| Crystal | Symmetry | Method | Result |
|---|---|---|---|
| Nb2FeCo | Fm-3m | r2SCAN | calculated band gap 0.00 eV |
| Fe2AlVO6 | R3 | r2SCAN+U | calculated band gap 1.10 eV |
| Cr2Nb5O4 | I4/mmm | r2SCAN | largest atomic moment 0.43 μB; magnetisation 0.06 T; size of the spin polarisation at Fermi level 12 %; lead of parallel spins over the best other order 6 meV per magnetic atom |
| BaFeSn | Pmma | r2SCAN | formation energy -0.49 eV/atom |